First-principles data

* orthorhombic tridymite (silicon dioxide) in C222_1, +0.5% biaxial strain parallel to (001): hybrid DFT (HSE06) maximum first-shell bond length around oxygen 1.610 Å